Calculated properties

bismuth(III) arsenate [#11] by PBEsol -> enthalpy of formation -1.35 eV/atom; vs measured: BiAsO4 (phase not stated): formation enthalpy = -795.21 kJ/mol, or -1.3736 eV/atom (298.15 K)
Sc2Tc3Ge [P63/mmc] by r2SCAN -> enthalpy of formation -0.46 eV/atom
Be<sub>4</sub>CdTe<sub>5</sub> [#44] by r²SCAN+rVV10 -> enthalpy of formation -0.44 eV/atom
In<sub>3</sub>Sr<sub>7</sub>O<sub>2</sub> [#65] by r2SCAN -> enthalpy of formation -1.31 eV/atom
BiNaSe<sub>2</sub> [#15] by r²SCAN+rVV10 -> enthalpy of formation -0.83 eV/atom
B2 AlSc by r2SCAN -> enthalpy of formation -0.47 eV/atom
Hf13N12Te12 [P2/m] by r2SCAN -> enthalpy of formation -1.37 eV/atom
Zn<sub>5</sub>Ni<sub>4</sub>MgGe<sub>2</sub> [#74] by r²SCAN+rVV10 -> enthalpy of formation -0.25 eV/atom
MoK<sub>2</sub>O<sub>3</sub>S [#12] by r2SCAN -> enthalpy of formation -2.00 eV/atom
Hg<sub>10</sub>GdLiSe<sub>4</sub>S<sub>8</sub> [#1] by r²SCAN+rVV10 -> enthalpy of formation -0.45 eV/atom
Cu<sub>2</sub>LiTe<sub>2</sub> [#51] by r2SCAN -> enthalpy of formation -0.39 eV/atom
GaCu<sub>3</sub>Cs<sub>2</sub>S<sub>4</sub> [#72] by r2SCAN -> enthalpy of formation -0.84 eV/atom